Calculated properties

ωB97M-V/SMD//B3LYP-D4 predicts that the first intermediate in the aqueous cleavage of the Si-Si bond of SiH(OH)-Si on an edge of a ten-atom cage cut from silicon and capped with H, as on a (100) face (a cluster model of silicon) by OH⁻ (3 further explicit waters, etchant at 1 mol/L, associative path; at this point: adduct) has a Si-Si Wiberg bond order (bond to the leaving group) of 0.68, an intrinsic atomic orbital charge on the central Si of 0.99 e and an intrinsic atomic orbital charge on the leaving Si of -0.13 e. ωB97M-V/SMD//B3LYP-D4 predicts that the aqueous species SiF₃–Si(SiH₃)₃ (starting structure, before any attack on the bond at the dash) has a Si-Si Wiberg bond order (bond to the leaving group) of 0.93, an intrinsic atomic orbital charge on the central Si of 1.72 e, an intrinsic atomic orbital charge on the leaving Si of -0.29 e, a HOMO energy of -10.088 eV and a LUMO energy (may be a diffuse state) of 0.757 eV. ωB97M-V/SMD//B3LYP-D4 predicts that the second intermediate in the aqueous oxidation of the Si-Si bond of SiH2F-SiH3 (a cluster model of silicon) by HO2⁻ (3 further explicit waters, etchant at 1 mol/L, multistep oxidation; at this point: adduct) has a Si-Si Wiberg bond order (bond to the leaving group) of 0.94, an intrinsic atomic orbital charge on the central Si of 0.94 e, an intrinsic atomic orbital charge on the leaving Si of 0.30 e and a Si-O Wiberg bond order (new bond) of 0.47. ωB97M-V/SMD//B3LYP-D4 gives the intermediate in the aqueous oxidation of the Si-Si bond of Si(SiH3)(OH)2-SiH3 (a cluster model of silicon) by H2O2 with NH3 (3 further explicit waters, etchant at 1 mol/L, its parts already together, multistep oxidation; at this point: adduct) a Si-Si Wiberg bond order (bond to the leaving group) of 0.87, an intrinsic atomic orbital charge on the central Si of 1.10 e and an intrinsic atomic orbital charge on the leaving Si of 0.29 e. ωB97M-V/SMD//B3LYP-D4 predicts that the intermediate in the aqueous cleavage of the Si-Si bond of Si(GeH3)(SiH3)(OH)-SiH3 (a cluster model of SiGe) by HF (3 further explicit waters, etchant at 1 mol/L, associative path; at this point: adduct) has a Si-Si Wiberg bond order (bond to the leaving group) of 0.94, an intrinsic atomic orbital charge on the central Si of 0.82 e, an intrinsic atomic orbital charge on the leaving Si of 0.32 e and a Si-F Wiberg bond order (new bond) of 0.38. ωB97M-V/SMD//B3LYP-D4 predicts that the first transition state in the aqueous cleavage of the Si-Si bond of SiH(OH)-SiH2 in the ring SiH(OH)(SiH2)4 (a cluster model of amorphous silicon) by HF2⁻ (3 further explicit waters, etchant at 1 mol/L, associative path; at this point: Si-F forms) has a Si-Si Wiberg bond order (bond to the leaving group) of 0.93, an intrinsic atomic orbital charge on the central Si of 0.83 e, an intrinsic atomic orbital charge on the leaving Si of 0.14 e and a Si-F Wiberg bond order (forming bond) of 0.20. ωB97M-V/SMD//B3LYP-D4 predicts that the first transition state in the aqueous cleavage of the Si-Si bond of Si(SiH3)2(OH)-SiH3 (a cluster model of silicon) by NH3 (3 further explicit waters, etchant at 1 mol/L, direct path with no adduct; at this point: Si-N forms and Si-Si breaks) has a Si-Si Wiberg bond order (bond to the leaving group) of 0.07, an intrinsic atomic orbital charge on the central Si of 0.93 e, an intrinsic atomic orbital charge on the leaving Si of -0.27 e and a Si-N Wiberg bond order (forming bond) of 0.57. ωB97M-V/SMD//B3LYP-D4 predicts that the first transition state in the aqueous cleavage of the Si-Si bond of SiH(SiH3)2-SiH3 (a cluster model of silicon) by water (helped by ethylenediamine) (3 further explicit waters, etchant at 1 mol/L, associative path; at this point: Si-O forms) has a Si-Si Wiberg bond order (bond to the leaving group) of 0.98, an intrinsic atomic orbital charge on the central Si of 0.15 e, an intrinsic atomic orbital charge on the leaving Si of 0.39 e and a Si-O Wiberg bond order (forming bond) of 0.20. ωB97M-V/SMD//B3LYP-D4 gives the first transition state in the aqueous cleavage of the Si-Si bond of SiH(OSiH3)(SiH3)-SiH3 (a cluster model of silicon's native oxide) by water (3 further explicit waters, in pure water, associative path; at this point: Si-O forms) a Si-Si Wiberg bond order (bond to the leaving group) of 0.90, an intrinsic atomic orbital charge on the central Si of 0.76 e, an intrinsic atomic orbital charge on the leaving Si of 0.30 e and a Si-O Wiberg bond order (forming bond) of 0.43. ωB97M-V/SMD//B3LYP-D4 predicts that the intermediate in the aqueous oxidation of the Si-Si bond of Si(OH)F2-SiH3 (a cluster model of silicon) by H2O2 (3 further explicit waters, etchant at 1 mol/L, multistep oxidation; at this point: adduct) has a Si-Si Wiberg bond order (bond to the leaving group) of 0.85, an intrinsic atomic orbital charge on the central Si of 1.61 e and an intrinsic atomic orbital charge on the leaving Si of 0.27 e. ωB97M-V/SMD//B3LYP-D4 gives the first transition state in the aqueous cleavage of the Si-Si bond of Si(BH3⁻)(SiH3)(OH)-SiH3 (a cluster model of silicon with boron) by HF (3 further explicit waters, etchant at 1 mol/L, direct path with no adduct; at this point: Si-F forms, Si-Si breaks and 2 H transfers) a Si-Si Wiberg bond order (bond to the leaving group) of 0.24, an intrinsic atomic orbital charge on the central Si of 1.12 e, an intrinsic atomic orbital charge on the leaving Si of -0.22 e and a Si-F Wiberg bond order (forming bond) of 0.50. ωB97M-V/SMD//B3LYP-D4 gives the second transition state in the aqueous cleavage of the Si-Si bond of Si(OH)3-SiH3 (a cluster model of silicon) by water (helped by HF) (3 further explicit waters, etchant at 1 mol/L, associative path; at this point: Si-Si breaks and 5 H transfers) a Si-Si Wiberg bond order (bond to the leaving group) of 0.29, an intrinsic atomic orbital charge on the central Si of 1.84 e and an intrinsic atomic orbital charge on the leaving Si of -0.23 e. ωB97M-V/SMD//B3LYP-D4 gives the first intermediate in the aqueous cleavage of the Si-Si bond of Si(OH)3-SiH3 (a cluster model of silicon) by HF (4 further explicit waters, etchant at 1 mol/L, associative path; at this point: adduct) a Si-Si Wiberg bond order (bond to the leaving group) of 0.87, an intrinsic atomic orbital charge on the central Si of 1.57 e, an intrinsic atomic orbital charge on the leaving Si of 0.26 e and a Si-F Wiberg bond order (new bond) of 0.45. ωB97M-V/SMD//B3LYP-D4 gives the third transition state in the aqueous oxidation of the Si-Si bond of Si(SiH3)F2-SiH3 (a cluster model of silicon) by HO2⁻ (3 further explicit waters, etchant at 1 mol/L, multistep oxidation; at this point: Si-O forms and Si-O breaks) a Si-Si Wiberg bond order (bond to the leaving group) of 0.93, an intrinsic atomic orbital charge on the central Si of 1.13 e, an intrinsic atomic orbital charge on the leaving Si of 0.44 e and a Si-O Wiberg bond order (forming bond) of 0.08. ωB97M-V/SMD//B3LYP-D4 predicts that the first intermediate in the aqueous cleavage of the Si-Si bond of SiH3-SiH3 (a cluster model of silicon) by HF2⁻ (3 further explicit waters, etchant at 1 mol/L, associative path; at this point: adduct) has a Si-Si Wiberg bond order (bond to the leaving group) of 0.86, an intrinsic atomic orbital charge on the central Si of 0.63 e, an intrinsic atomic orbital charge on the leaving Si of 0.21 e and a Si-F Wiberg bond order (new bond) of 0.27. ωB97M-V/SMD//B3LYP-D4 gives the second transition state in the aqueous oxidation of the Si-Si bond of SiH2(OH)-Si(SiH3)3 (a cluster model of silicon) by HO2⁻ (3 further explicit waters, etchant at 1 mol/L, multistep oxidation; at this point: Si-O forms, Si-Si breaks and O-O breaks) a Si-Si Wiberg bond order (bond to the leaving group) of 0.59, an intrinsic atomic orbital charge on the central Si of 1.09 e and an intrinsic atomic orbital charge on the leaving Si of -0.27 e. ωB97M-V/SMD//B3LYP-D4 predicts that the second intermediate in the aqueous oxidation of the Si-Si bond of Si(OH)3-SiH3 (a cluster model of silicon) by H2O2 (3 further explicit waters, etchant at 1 mol/L, multistep oxidation; at this point: adduct) has a Si-Si Wiberg bond order (bond to the leaving group) of 0.88, an intrinsic atomic orbital charge on the central Si of 1.49 e and an intrinsic atomic orbital charge on the leaving Si of 0.31 e. ωB97M-V/SMD//B3LYP-D4 gives the first intermediate in the aqueous cleavage of the Si-Si bond of SiH(OSiH3)2-SiH3 (a cluster model of silicon's native oxide) by F⁻ (3 further explicit waters, etchant at 1 mol/L, associative path; at this point: adduct) a Si-Si Wiberg bond order (bond to the leaving group) of 0.90, an intrinsic atomic orbital charge on the central Si of 1.25 e, an intrinsic atomic orbital charge on the leaving Si of 0.28 e and a Si-F Wiberg bond order (new bond) of 0.38. ωB97M-V/SMD//B3LYP-D4 gives the second transition state in the aqueous oxidation of the Si-Si bond of SiH2-SiH2 in the ring SiH2(SiH2)4 (a cluster model of amorphous silicon) by HO2⁻ (3 further explicit waters, etchant at 1 mol/L, multistep oxidation; at this point: Si-O forms, Si-Si breaks, O-O breaks and H transfer) a Si-Si Wiberg bond order (bond to the leaving group) of 0.71, an intrinsic atomic orbital charge on the central Si of 0.58 e and an intrinsic atomic orbital charge on the leaving Si of 0.16 e. ωB97M-V/SMD//B3LYP-D4 predicts that the first transition state in the aqueous cleavage of the Si-Si bond of SiH2(OH)-SiF3 (a cluster model of silicon) by water (3 further explicit waters, in pure water, associative path; at this point: Si-O forms) (remark: the vibrations don't confirm a saddle) has a Si-Si Wiberg bond order (bond to the leaving group) of 0.87, an intrinsic atomic orbital charge on the central Si of 0.85 e, an intrinsic atomic orbital charge on the leaving Si of 1.63 e and a Si-O Wiberg bond order (forming bond) of 0.07. ωB97M-V/SMD//B3LYP-D4 gives the first transition state in the aqueous cleavage of the Si-Si bond of Si(OH)2-Si on an edge of a ten-atom cage cut from silicon and capped with H, as on a (100) face (a cluster model of silicon) by HF2⁻ (3 further explicit waters, etchant at 1 mol/L, associative path; at this point: Si-F forms and H transfer) a Si-Si Wiberg bond order (bond to the leaving group) of 0.83, an intrinsic atomic orbital charge on the central Si of 1.18 e, an intrinsic atomic orbital charge on the leaving Si of -0.07 e and a Si-F Wiberg bond order (forming bond) of 0.20. ωB97M-V/SMD//B3LYP-D4 gives the first intermediate in the aqueous cleavage of the Si-Si bond of SiH(OH)-SiH2 in the ring SiH(OH)(SiH2)4 (a cluster model of amorphous silicon) by HF2⁻ (3 further explicit waters, etchant at 1 mol/L, associative path; at this point: adduct) a Si-Si Wiberg bond order (bond to the leaving group) of 0.95, an intrinsic atomic orbital charge on the central Si of 0.75 e, an intrinsic atomic orbital charge on the leaving Si of 0.19 e and a Si-F Wiberg bond order (new bond) of 0.33. ωB97M-V/SMD//B3LYP-D4 predicts that the first transition state in the aqueous oxidation of the Si-Si bond of SiH-Si under the dimer of a nine-atom cage cut from Si(100) and capped with H (a cluster model of silicon) by H2O2 (3 further explicit waters, etchant at 1 mol/L, multistep oxidation; at this point: Si-O forms and 2 H transfers) has a Si-Si Wiberg bond order (bond to the leaving group) of 0.92, an intrinsic atomic orbital charge on the central Si of -0.01 e and an intrinsic atomic orbital charge on the leaving Si of 0.48 e. ωB97M-V/SMD//B3LYP-D4 gives the transition state in the aqueous oxidation of the Si-Si bond of SiH2(SiH3)-SiH3 (a cluster model of silicon) by H2O2 with H3O⁺ (3 further explicit waters, etchant at 1 mol/L, its parts already together, one-step oxidation; at this point: 2 Si-O bonds form, Si-Si breaks, O-O breaks and 2 H transfers) (remark: probably too high, as this functional overestimates saddles with a long O-O bond) a Si-Si Wiberg bond order (bond to the leaving group) of 0.72, an intrinsic atomic orbital charge on the central Si of 0.24 e, an intrinsic atomic orbital charge on the leaving Si of 0.58 e and a Si-O Wiberg bond order (forming bond) of 0.17.